Simulation summary

monoclinic TlCsSe (C2/m) | rMS-RPBEl (remark: doubtful) | hole eff. mass (directional harmonic avg.): 2.237 m_e
orthorhombic Al4P2AsSb (Pmm2) | DFT-PBEsol | hole eff. mass (directional harmonic avg.): 0.360 m_e | isotropic shear modulus μ (Hill approximation): 38.90 GPa | aggregate Young's modulus Y (VRH): 99.10 GPa | Poisson's ratio from the Hill-averaged bulk and shear moduli: 0.274 | estimated Vickers hardness (empirical correlation): 5.874 GPa
monoclinic NaKGe2H6 (Pm) | SG4 | hole eff. mass (directional harmonic avg.): 1.558 m_e | isotropic shear modulus μ (Hill approximation): 8.17 GPa | aggregate Young's modulus Y (VRH): 20.23 GPa | highest Γ-point phonon frequency of the simulation cell: 1721 1/cm | Poisson's ratio from the Hill-averaged bulk and shear moduli: 0.237 | vL (polycrystal): 3.120 km s⁻¹
Ga2AlP2As (I-4m2) | r²SCAN-L | hole eff. mass (directional harmonic avg.): 0.251 m_e
monoclinic Ni2Cl5F3 (Cm) | hybrid DFT (HSE06) (remark: not the ground state; doubtful) | hole eff. mass (directional harmonic avg.): 0.425 m_e | maximum site-projected spin moment: 1.709 Bohr magnetons
Cd5ZnSeS3Te2 (Cm) | DFT (r2SCAN) | hole eff. mass (directional harmonic avg.): 0.323 m_e | highest Γ-point phonon frequency of the simulation cell: 289.8 1/cm | Cd5ZnSe4Te2–Cd5ZnS4Te2 mixing energy (Cm endmembers as reference): -0.806 meV/atom
monoclinic Cd5S3Te2 (C2) | MVS | hole eff. mass (directional harmonic avg.): 0.445 m_e
orthorhombic MgLi2Br2Cl2 (Cmmm) | DFT (r2SCAN) (remark: doubtful) | hole eff. mass (directional harmonic avg.): 0.934 m_e
monoclinic Sc2Cu2SO3 (Cm) | DFT-PBEsol | hole eff. mass (directional harmonic avg.): 0.887 m_e | isotropic shear modulus μ (Hill approximation): 36.56 GPa | aggregate Young's modulus Y (VRH): 97.93 GPa | Poisson's ratio from the Hill-averaged bulk and shear moduli: 0.339 | vL (polycrystal): 5.666 km s⁻¹
rhombohedral In4Ba3O9 (R32) | DFT-PBEsol (remark: doubtful) | hole eff. mass (directional harmonic avg.): 1.539 m_e
monoclinic Y2B2O4SeS (Cm) | DFT (r2SCAN) (remark: doubtful) | hole eff. mass (directional harmonic avg.): 0.821 m_e
orthorhombic Al2PAs (Pmn2_1) | MS-B86bl (remark: doubtful) | hole eff. mass (directional harmonic avg.): 0.466 m_e